formula	space group	theory	remark	energy of formation [eV per atom]
cubic Hf₃N₄	I-43d	rSCAN	doubtful: it includes the strain energy of another functional's geometry	-1.77
PtAgCu2	R3m	DFT-PBE	doubtful: it includes the strain energy of another functional's geometry	0.02
orthorhombic Ba₃HfF₁₀	Pmmm	SevenNet-0 (machine-learned potential)	-	-3.78
rhombohedral GaBAsSb	R3m	PBE+D3(BJ)	-	0.09
orthorhombic ordered Cd₀.₅Hg₀.₅Se₀.₅Te₀.₅	Pmm2	PBEsol+D3(BJ)	-	-0.20
trigonal KZnLuH₆	P3m1	MACE-MPA-0 (machine-learned potential)	-	-0.19
TaPtTe4	P2/m	PET-MAD-S 1.6 (machine-learned potential)	doubtful: it includes the strain energy of another functional's geometry	-0.32
Eu4Ir7Rh3B4	R-3m	PBE+U	-	-0.47
orthorhombic AgCuTa₂S₆	Cmmm	PET-MAD-S 1.6 (machine-learned potential)	-	-0.50
tetragonal ordered Ca₀.₅Sr₀.₅SnSe₃	P4/mmm	SevenNet-l3i5 (machine-learned potential)	-	-0.61
Zn2GeSe3	P3m1	SevenNet-0 (machine-learned potential)	doubtful: it includes the strain energy of another functional's geometry	-0.50
tetragonal Cu₂Co₅Ni	P4/mmm	PET-OMat-S (machine-learned potential)	-	0.09